[DD-r²SCANH] lanthanum(III) tungstate [C2/c, no. 15]: theoretical largest eigenvalue gap in the neighborhood of the Fermi level = 6.614 eV, theoretical HOMO-LUMO energy gap ΔE_HL = 6.614 eV